DFT results

LDA predicts that a neutral Li interstitial defect in CuAu-ordered AsGa2Sb in P-4m2, tetragonal (+2.4% biaxial strain in the (001) plane, 32-atom supercell) has a calculated occupied-unoccupied gap of 0.000 eV.
revPBE predicts that the HfPtSi2(100) surface in Pmn21, orthorhombic (8.2 Å thick film) has a N(E) within ~0.2 eV of EF of 0.376 states/eV per atom.
PET-OMAD-S+D3(BJ) (machine-learned potential) gives Sb2STe2 in R3m a mean atomic volume of 27.0 Å^3/atom.
Measurements on AlAs (cubic, F-43m) find a smallest direct gap of 2.95 eV. HSE06@PBE predicts that wurtzite AlAs in P63mc has a calculated direct band gap of 2.388 eV.
PBE+D3(BJ) gives PtS4Sn in C2/m, monoclinic a heat of formation of -0.50 eV/atom.
optB88-vdW predicts that the (101) face of dicobalt boride (Co2B) in I4/mcm, tetragonal (6.4 Å thick film) has a N(E) within ~0.2 eV of EF of 1.242 states/eV per atom, a spin polarization around the Fermi energy of -58.59 % and a largest local spin magnetic moment μ_spin of 1.229 μB.
When undoped Al2O3 (θ, C2/m) is measured, the band gap is 7.4 eV. PBE0@PBE predicts that a N substitutional on O (site 2 of 3) in theta-aluminum oxide (1 out of 18) (remark: doubtful) has a calculated maximum bandgap in the neighbourhood of the Fermi energy of 4.301 eV.
r2SCAN gives a neutral Ti monovacancy (site 1 of 3) in Si8Ti5V3 in Cmmm, orthorhombic (simulation box of 32 atoms) an average outward displacement of the defect's nearest neighbors of -0.047 Å and a maximum host-atom displacement Δr_max of 0.134 Å.
PBEsol predicts that the AlInPSb(11-20) surface in R3m, rhombohedral (8.4 Å thick film) has an electron affinity of 3.95 eV.
r2SCAN gives the GePtZr(110) surface in F-43m, cubic (6.5 Å thick film) (remark: doubtful: it includes the strain energy of another functional's geometry) an E_surf of 2.08 J m-2.
Experiment gives CrSb (P63/mmc) an ordered moment of 2.7 μB (hexagonal, for Cr, neutron diffraction). PBE gives NiAs-type CrSb in P63/mmc a N(E) within ~0.2 eV of EF of 0.564 states/eV per atom, a mean Fermi velocity ⟨vF⟩ of 4.629 10⁵ m/s, a spin polarization around the Fermi energy of 30.54 % and a largest local spin magnetic moment μ_spin of 2.655 μB.
rev-vdW-DF2 predicts that a sheet of Cu2ReBr6 in R-3 (2 layers) has a cleavage energy of 0.27 J m-2.
PBE0 gives the Si2Sn(101) surface in I41/amd, tetragonal (film thickness: 8.0 Å, termination: H) an ionization potential (IP) of 5.15 eV.
LDA predicts that AlN5Sc4 in C2/m, monoclinic (remark: doubtful: it includes the strain energy of another functional's geometry) has a heat of formation of -2.18 eV/atom.
PBE predicts that a neutral In vacancy (next to 8 Ta) in Ta6In5 in P63/mmc (44-atom cell) (remark: doubtful: the average over energy may be far from the value at the Fermi level itself, and can even change the other way) has a N(E) within ~0.4 eV of EF of 0.558 states/eV per atom.
LDA gives a neutral Si monovacancy (site 2 of 2) in N8Si5Zr in I-4, tetragonal (simulation box of 28 atoms) (remark: doubtful: the cell, or its vacuum, may be too small for this result) a calculated maximum bandgap in the neighbourhood of the Fermi energy of 2.303 eV and a calculated occupied-unoccupied gap of 0.019 eV.